FeO3Sc in No. 185 / r2SCAN+U / mean Bader effective charge QB of Fe: 1.88 e / mean Bader effective charge QB of Sc: 2.12 e / mean Bader effective charge QB of O: -1.33 e
FeAlAm3S7 in P63 / r²SCAN / volume per atom: 22 A^3/atom
O8P2Rb2Zr in No. 147 / HSE06 / theoretical min. direct gap: 6.41 eV / theoretical E_gap with SO coupling: 6.36 eV
Pt3In2Sn in Cmcm / r²SCAN / plasma energy: 6.23 eV / RMS Fermi velocity: 9.52 ×10⁵ m/s / ρ·λ: 12.7 ×10⁻¹⁶ Ω m² / smallest principal plasma frequency: 5.23 eV / ωp,max: 6.77 eV / resistivity–mean free path product along the best axis: 10.9 ×10⁻¹⁶ Ω m²
Au2Ga2LaSn in No. 164 / r²SCAN / density of states at the Fermi level: 0.38 per eV per atom
Ni5Sr in No. 191 / r²SCAN / magnetic moment: 0.4 μB per atom
Al2MgZr in No. 123 / r²SCAN / average Bader volume per Mg atom: 6.0 Å^3 / average Bader volume per Zr atom: 19.2 Å^3 / average Bader volume per Al atom: 24.0 Å^3
S2ZnZr6 in No. 58 / r²SCAN / principal EFG component Vzz at the Zn site: 4.21 ×10²¹ V/m² / EFG asymmetry parameter η at the Zn site: 0.42 / absolute value of eQV_zz/h at the zinc nucleus: 12.4 MHz / highest Zn NQR frequency: 3.60 MHz
La5Ag2Al in I4/mcm / r²SCAN / density of states at the Fermi level: 1.04 per eV per atom
La2NSe in No. 166 / r²SCAN / ε2^inter(0.5 eV): 0.12 / ε2^inter(0.75 eV): 12 / ε2^inter(1 eV): 18 / ε2^inter(1.25 eV): 7.6 / ε2^inter(1.5 eV): 3.4 / ε2^inter(2 eV): 1.3
In5Mg8Rh in No. 82 / r²SCAN / ⟨ε2^inter⟩ (800–2500 nm): 87
AlRu4Sc3 in No. 47 / r²SCAN / average Bader volume per Sc atom: 9.7 Å^3 / average Bader volume per Ru atom: 22.0 Å^3 / average Bader volume per Al atom: 7.1 Å^3